First-principles data

At the DFT-r2SCAN level, LaAlNb2O8 (Cm) shows a volume of 14.5 Å³/atom.